Computed values

HSE06 predicts that the (100) surface of Ba2MnB2O6 in C2/m (12.5 Å film) (remark: not the ground state) has an ionization potential of 3.79 eV.
optB88-vdW gives MgZn2O3 (11-20) in No. 164 (slab thickness = 6.0 Å) an ionization potential of 5.04 eV.
PBEsol predicts that a (11-20)-oriented film of BaAlSnH (thickness ≈ 11 Å, indices referred to the ordered cell) has an ionization potential of 3.86 eV.
HSE06 predicts that Hg3STe2 (100) in No. 119 (slab thickness = 8.9 Å) has an ionization potential of 5.47 eV.
PBEsol+D3 predicts that SrGaAlSe4 (101) in No. 125 (slab thickness = 4.8 Å) has an ionization potential of 5.41 eV.
HSEsol predicts that CsAuC2 (110) in No. 123 (slab thickness = 10.0 Å) has an ionization potential of 5.15 eV.
SCAN+rVV10 predicts that the (101) surface of LiBiF4 in I41/a (14.3 Å film) has an ionization potential of 7.30 eV.
HSEsol gives orthorhombic AgInS2 (100) (slab thickness = 14.0 Å) an ionization potential of 6.37 eV.
PBEsol predicts that SrCuSF (100) in No. 129 (slab thickness = 9.7 Å) has an ionization potential of 3.80 eV.
r²SCAN+D3(BJ) gives Al2BP3 (100) in No. 44 (slab thickness = 5.4 Å) an ionization potential of 5.63 eV.
PBEsol gives SbAlTe3 (100) in No. 2 (slab thickness = 8.1 Å) an ionization potential of 5.26 eV.
r2SCAN gives EuI2 (001) in No. 61 (slab thickness = 8.1 Å) an ionization potential of 3.24 eV.
PBEsol gives the (100) surface of NaMg2InSe4 in I-42m (12.5 Å film) an ionization potential of 5.55 eV.
HSE12s predicts that Ca2SnO4 (100) in No. 55 (slab thickness = 11.5 Å) has an ionization potential of 6.83 eV.
r²SCAN+SOC predicts that ordered LiBa0.5Ca0.5P (11-20) in No. 164 (slab thickness = 6.6 Å) has an ionization potential of 3.48 eV.
HSE06 gives BeCdSn2As4 (100) in No. 82 (slab thickness = 8.7 Å) an ionization potential of 4.98 eV.
r²SCAN+D3(BJ) predicts that Ag2GeS2Se (100) in No. 36 (slab thickness = 11.8 Å) has an ionization potential of 5.71 eV.
HISS predicts that ordered W0.5Mo0.5AlN2 (11-20) in No. 156 (slab thickness = 6.0 Å) has an ionization potential of 4.38 eV.
HISS+SOC gives LaInO3 (010) in No. 11 (slab thickness = 8.2 Å) an ionization potential of 6.65 eV.
r2SCAN predicts that CuPt-ordered InP0.5As0.5 (11-20) in No. 160 (slab thickness = 6.3 Å) has an ionization potential of 5.27 eV.
HISS predicts that GdNbO4 (010) in No. 15 (slab thickness = 5.5 Å) has an ionization potential of 8.73 eV.
LDA gives ordered Mg0.2Hg0.8Se0.2Te0.8 (100) in No. 44 (slab thickness = 9.1 Å) an ionization potential of 5.24 eV.
r²SCAN+rVV10 predicts that fluorine on the oxygen site (FO) in a sheet of NiO2 (1 in every 24 substituted) (remark: doubtful) has an ionization potential of 7.51 eV.
TASK predicts that ordered Ge0.25Si0.75 (110) in No. 122 (H-terminated 11.6 Å slab) has an ionization potential of 4.65 eV.
r²SCAN+D3(BJ)-ATM predicts that MgIn2Po4 (101) in No. 121 (slab thickness = 17.1 Å) has an ionization potential of 5.13 eV.
N12-SX gives K4AgCl5 (100) in No. 79 (slab thickness = 9.5 Å) an ionization potential of 5.84 eV.
HSE06 gives TlTaF6 (11-20) in No. 166 (slab thickness = 11.6 Å) an ionization potential of 9.51 eV.
EV93 gives La3CuO6 (110) in No. 10 (slab thickness = 6.3 Å) an ionization potential of 4.55 eV.
N12-SX predicts that Ag2SnSe3 (010) in No. 43 (slab thickness = 19.2 Å) has an ionization potential of 5.60 eV.
HSEsol gives a 2D sheet of ordered Hf0.5Zr0.5S1.5Se0.5 in No. 12 (3-layer) an ionization potential of 6.65 eV.
r2SCAN gives the (11-20) surface of Li2Ba2SbBi in P-6m2 (7.4 Å film) an ionization potential of 3.40 eV.
optB88-vdW gives a 2D sheet of HfSnPtSe6 in No. 146 (2-layer) an ionization potential of 5.91 eV.